Calculated properties

We ran PBE on Mg3O2S in P-3m1 and found that its electron effective mass m* is 0.29 m_e.
When ordered Mo0.5W0.5S1.5Se0.5 in P3m1 (superlattice with a 2 + 2 repeat) is calculated with LDA (remark: doubtful), the electron effective mass m* is 0.55 m_e.
When ordered Mg0.5Zn0.5PbTe2 in Cm is calculated with PBE, the electron effective mass m* is 0.20 m_e.
We ran PBEsol+D3(BJ) on 3C-AlN and found that its electron effective mass m* is 0.36 m_e.
We ran r2SCAN+rVV10 on InGa2N3 (indium gallium nitride) in Imm2 and found that its electron effective mass m* is 0.10 m_e.
When Sc2GaAlO6 in R3 is calculated with PBE, the electron effective mass m* is 0.61 m_e.
We ran LAK on ordered Mo0.5W0.5O3 in Fm-3m (superlattice with a 1 + 1 repeat) (remark: doubtful) and found that its electron effective mass m* is 0.26 m_e.
When B2PSb in R3m is calculated with revPBE, the electron effective mass m* is 0.31 m_e.
We ran PBE on ordered Ba0.5Sr0.5O2 in P4/mmm (superlattice with a 1 + 1 repeat) and found that its electron effective mass m* is 0.60 m_e.
When SnHfO4 in Cmmm is calculated with mBJ, the electron effective mass m* is 0.41 m_e.
When SiGeS4 in Pccm (1 + 1 superlattice) is calculated with PBE+D3(BJ), the electron effective mass m* is 0.79 m_e.
We ran r2SCAN on NaAgCl2 (sodium silver chloride) in P4/nmm (superlattice with a 2 + 2 repeat) and found that its electron effective mass m* is 0.39 m_e.
We ran PBE+rVV10L on Li2Cu2TiS4 (lithium copper titanium sulfide) in Cm (superlattice with a 2 + 2 repeat) and found that its electron effective mass m* is 1.30 m_e.
When ordered Cs0.5Rb0.5Br in P4/mmm (superlattice with a 3 + 3 repeat) is calculated with r2SCAN, the electron effective mass m* is 0.36 m_e.
We ran PBEsol on ordered Hf0.5Ti0.5O2 in P21212 (remark: doubtful) and found that its electron effective mass m* is 3.73 m_e.
When ordered Rb0.25Na0.25Li0.5Se in P-6m2 (superlattice with a 1 + 1 repeat) is calculated with PBEsol, the electron effective mass m* is 0.54 m_e.